Computed values

| Crystal | System | Theory | Remark | Result |
|---|---|---|---|---|
| interstitial H in amorphous In-Ti oxide (In:Ti = 5:1) | 155-atom sample no. 5, Fermi level at the conduction band minimum, against ½H2 | HSE06 | a learned potential made the glass; not checked against measurements | formation energy at the most stable site (charge +1) -1.03 eV; formation energy at the most stable site (charge -1, counting only the hydride at -1) 0.81 eV; formation energy at the most stable site (charge -1, as a hydroxyl beside two trapped electrons) 0.08 eV |
| H interstitial in amorphous In-Ge-O (In:Ge = 5:1) | mean over samples, EF = E_CBM, vs. ½H2 | DD-PBE0 | a learned potential made the glass; not checked against measurements | formation energy at the most stable site (charge +1) -1.08 eV; formation energy at the most stable site (charge -1, counting only the hydride at -1) 0.69 eV |
| interstitial hydrogen in amorphous indium gallium zinc oxide (In:Ga:Zn = 2:2:1) | number of atoms: 168, sample index: 1, Fermi level: CBM, reference: ½H2 | HSE06 (relaxed in HSE06) | a learned potential made the glass; not checked against measurements | formation energy at the most stable site (charge +1) -1.06 eV |
| H interstitial in amorphous In-Si-O (In:Si = 14:1) | mean over samples, EF = E_CBM, vs. ½H2 | HSE06 (relaxed in HSE06) | a learned potential made the glass; not checked against measurements | formation energy at the most stable site (charge +1) -1.50 eV; formation energy at the most stable site (charge -1, counting only the hydride at -1) 1.11 eV |